DFT results

## regular Ge-Ge bond with added 2 F near the interface of nitrided GeO2 on Ge(001), depth in Ge = 1.1 Å, relative to interface 2
HSE06 results
remark: one site in one model; this method missed its lab check
one third of the trace of the 73Ge hyperfine tensor A, atom with the most spin, charge state +1: -55.5 MHz

## interstitial H near the interface of SiO2 on relaxed Si0.25Ge0.75(001), 8.6 Å into the Si0.25Ge0.75 from interface 1, bonded to 1 Ge + 1 Si at charge +1, bonded to 1 Si at charge -1
HSE06 results
remark: one site in one model; this method missed its lab check
one third of the trace of the 73Ge hyperfine tensor A, atom with the most spin, charge state 0: -94.8 MHz